DFT results

Task: estimate the optB88-vdW//rev-vdW-DF2 result for the loss of one F atom from adsorbed MoF6 to the Mo(110) surface, leaving MoF5* and F*, at an oxygen precoverage of 10.7 atoms per nm² (1.12 nm² cell) (remark: the same calculation in rev-vdW-DF2 missed its lab check on clean surfaces' barriers; the layer has a lower arrangement that the search missed; the layer rearranges into a higher form than its reference, and a lower one may exist; any barrier to entering the layer is left out).
Answer: energy of the transition state relative to the gas-phase reactant -1.28 eV

Task: estimate the optB88-vdW//rev-vdW-DF2 result for CH3CH2I* → CH3CHI* + H*, Ru(0001), 1.9 chd nm⁻² precoverage (1.59 nm² cell, chd: 1,3-cyclohexadiene) (remark: the same calculation in rev-vdW-DF2 missed its lab check on clean surfaces' barriers; any barrier to entering the layer is left out; only an estimate, as no saddle converged; further bonds break past the saddle; the top lies below the separated reactants or products).
Answer: energy of the transition state relative to the gas-phase reactant -0.63 eV